DFT results

YSc$_{2}$In$_{2}$N$_{5}$ [Imm2], +2% biaxial strain in the (001) plane / MACE-MPA-0 (machine-learned potential) / ΔE vs. the undeformed cell 12.15 meV per atom / average in-plane normal stress (+ tensile, − compressive) 7.334 GPa
Fe$_{3}$Co$_{2}$ [I4/mmm], +1.5% biaxial strain in the (001) plane / revPBE / magnetic moment per atom 2.28 μ_B/atom